| compound | system | method | remark | result |
|---|---|---|---|---|
| GaN (wurtzite), Mg content 8.33% and Si content 8.33% of cation sites | zero stress, one Ga40Mg4Si4N48 SQS supercell, coherent switching path through the planar layered-hexagonal structure | DFT-PBEsol | not checked against measurements | polarization switching barrier 414.3 meV per formula unit; ΔE between final and initial polarization states, E_final − E_initial, with dopants kept on their original sites 2.1 meV per formula unit; spontaneous polarization P_s (half the switched charge along c) 134.5 μC/cm² |
| polar orthorhombic (Pca21) Hf0.5Zr0.5O2 with Y on 6.25% of the cation sites and Ta on 6.25% of the cation sites | stress-free, one quasi-random Hf14Zr14Y2Ta2O64 cell, uniform polarization reversal through the tetragonal structure | HSE06 on r2SCAN+rVV10 geometries | not checked against measurements | polarization switching barrier 50.6 meV per formula unit |
| Ga-doped polar orthorhombic Hf0.5Zr0.5O2 (Pca2₁) with Ga on 6.25% of cation sites and charge-compensating vacancies on 1.56% of O sites | uniform switching through the tetragonal structure, (111) film, ε_biax = -1%, one quasirandom Hf15Zr15Ga2O63 cell | DFT-PBEsol | not checked against measurements; the tetragonal structure is distorted | polarization switching barrier 40.3 meV per formula unit; ΔE between final and initial polarization states, E_final − E_initial, with dopants kept on their original sites 31.1 meV per formula unit; spontaneous polarization P_s (half the switched charge along c) 46.3 μC/cm² |
| Gd-doped polar orthorhombic ZrO2 (Pca2₁) with Gd on 6.25% of cation sites and charge-compensating vacancies on 1.56% of O sites | (111) film with ε_xx = ε_yy = +2% in the film plane, one Zr30Gd2O63 SQS supercell, homogeneous reversal, former spacer layers carrying the polarization afterwards and former polar layers acting as spacers | DFT (LDA) | not checked against measurements | polarization switching barrier 5.1 meV per formula unit; ΔE between final and initial polarization states, E_final − E_initial, with dopants kept on their original sites -1.9 meV per formula unit; spontaneous polarization P_s (half the switched charge along c) 42.1 μC/cm² |
| Ca-doped polar orthorhombic HfO2 (Pca2₁) with Ca on 3.12% of cation sites and charge-compensating vacancies on 1.56% of O sites | (111) film, -1% biaxial strain, one Hf31CaO63 SQS, lowest-barrier unconstrained switching path found, 32 f.u. | DFT (LDA) | not checked against measurements | polarization switching barrier 40.2 meV per formula unit |
| wurtzite AlN doped with 8.33% Gd on the cation sites | (0001) film, -2% biaxial strain, Al44Gd4N48 SQS cell, homogeneous polarization switching via the h-BN-like structure | DFT-PBEsol | not checked against measurements | polarization switching barrier 541.1 meV per formula unit; ΔE between final and initial polarization states, E_final − E_initial, with dopants kept on their original sites 0.7 meV per formula unit |
| polar orthorhombic (Pca21) ZrO2 with Ga on 3.12% of the cation sites and F on 1.56% of the anion sites | stress-free, one quasi-random Zr31GaO63F cell, uniform polarization reversal through the tetragonal structure | DFT-PBEsol | not checked against measurements | polarization switching barrier 36.3 meV per formula unit; ΔE between final and initial polarization states, E_final − E_initial, with dopants kept on their original sites 11.0 meV per formula unit; spontaneous polarization P_s (half the switched charge along c) 50.7 μC/cm² |
| wurtzite AlN doped with 33.3% Y on the cation sites | unstressed, one Al32Y16N48 SQS, +P to −P along the lowest unconstrained path located, 48 f.u. switched | HSE06 on r2SCAN+rVV10 geometries | not checked against measurements | polarization switching barrier 22.8 meV per formula unit |
| wurtzite AlN with In on 25% of the cation sites, with the dopants filling whole columns along c | stress-free, Al36In12N48 cell, uniform polarization reversal through the layered hexagonal structure | r2SCAN+rVV10 | not checked against measurements | polarization switching barrier 359.2 meV per formula unit; ΔE between final and initial polarization states, E_final − E_initial, with dopants kept on their original sites -0.1 meV per formula unit; spontaneous polarization P_s (half the switched charge along c) 127.2 μC/cm² |
| polar Pca2₁ ZrO2 with cation-site Sc and anion-site F fractions of 12.5% and 6.25% respectively | stress-free cell, one SQS of composition Zr28Sc4O60F4, uniform +P to -P reversal, polar ↔ spacer layers | r2SCAN+rVV10 | not checked against measurements | polarization switching barrier 77.6 meV per formula unit; ΔE between final and initial polarization states, E_final − E_initial, with dopants kept on their original sites 57.7 meV per formula unit; spontaneous polarization P_s (half the switched charge along c) 49.9 μC/cm² |
| polar Pca2₁ HfO2 with cation-site Al and anion-site F fractions of 3.12% and 1.56% respectively | stress-free cell, one SQS of composition Hf31AlO63F, uniform +P to -P reversal, polar ↔ spacer layers | r2SCAN+rVV10 | not checked against measurements | polarization switching barrier 77.6 meV per formula unit; ΔE between final and initial polarization states, E_final − E_initial, with dopants kept on their original sites 14.6 meV per formula unit; spontaneous polarization P_s (half the switched charge along c) 50.2 μC/cm² |
| cation-codoped polar orthorhombic HfO2 containing Sc (3.12% of cation sites) and Nb (3.12% of cation sites) | stress-free cell, one SQS of composition Hf30ScNbO64, uniform +P to -P reversal, polar ↔ spacer layers | DFT-r2SCAN | not checked against measurements; another path to the same state is lower | polarization switching barrier 59.1 meV per formula unit |
| wurtzite GaN with Lu on 16.7% of the cation sites | (0001) film at 0% biaxial strain, one quasi-random Ga40Lu8N48 cell, uniform polarization reversal through the layered hexagonal structure | DFT-r2SCAN | not checked against measurements | polarization switching barrier 450.5 meV per formula unit; ΔE between final and initial polarization states, E_final − E_initial, with dopants kept on their original sites 1.5 meV per formula unit; spontaneous polarization P_s (half the switched charge along c) 122.8 μC/cm² |
| Sc-doped polar orthorhombic Hf0.5Zr0.5O2 (Pca2₁) with Sc on 6.25% of cation sites and charge-compensating vacancies on 1.56% of O sites | uniform switching through the tetragonal structure, (111) film, ε_biax = -3%, one quasirandom Hf15Zr15Sc2O63 cell | DFT-PBEsol | not checked against measurements; probably an upper bound | polarization switching barrier 21.1 meV per formula unit |
| wurtzite GaN doped with 66.7% Sc on the cation sites | zero stress, one Sc32Ga16N48 SQS supercell, coherent switching path through the planar layered-hexagonal structure | HSE06 on r2SCAN+rVV10 geometries | not checked against measurements | polarization switching barrier 10.6 meV per formula unit |
| Zn-doped polar orthorhombic ZrO2 (Pca2₁) with Zn on 6.25% of cation sites and charge-compensating vacancies on 3.12% of O sites | unstressed, one Zr30Zn2O62 SQS, +P to −P along the lowest unconstrained path located, 32 f.u. switched | DFT (LDA) | not checked against measurements | polarization switching barrier 4.3 meV per formula unit |